First-principles data

the reaction Ru(Me-amd)2(CO)* → Ru(Me-amd)2* + CO* on Ru(10-11), Me-amd: N,N'-dimethylacetamidinate by r2SCAN+rVV10//rev-vdW-DF2 (remark: the same calculation in rev-vdW-DF2 missed its lab check) → E_TS − E_IS, with the adsorbed reactant as initial state 0.25 eV
bond scission in SiI2N(CH3)2* yielding SiIN(CH3)2* + I* on hexagonal MoSi2(10-11) terminated by Si atoms by r2SCAN+rVV10//rev-vdW-DF2 (remark: the same calculation in rev-vdW-DF2 missed its lab check) → E_TS − E_IS, with the adsorbed reactant as initial state 0.03 eV